r2SCAN predicts that SrB$_2$Se$_4$ (Cc, no. 9) has an electron density of states mass of 1.9 m_e, an effective density of conduction states at 300 K of 6.7e+19 per cm³, a distance to the next conduction band of 0.42 eV, a hole mass of 1.6 m_e, a hole density of states mass of 1.7 m_e and an effective density of valence states at 300 K of 5.7e+19 per cm³.